Simulation summary

PET-MAD-S 1.6+D3(BJ) (machine-learned potential) gives ordered In$_{0.5}$Al$_{0.5}$Sb (I$\bar{4}$2d) ((001) biaxial strain, ε = +2%) an atomic volume of 32.1 Å³ per atom.
LDA gives K$_{2}$RbBiCl$_{6}$ (Fm$\bar{3}$m) (under an applied pressure of 4.5 GPa) a m$_{h}$* (harmonic average over directions) of 0.616 m_e.